Sr4Zr4O11 (Pm) by r2SCAN meta-GGA -> B0 139 GPa
NiOsSb4 (P2/m) by r2SCAN+rVV10 -> B0 114 GPa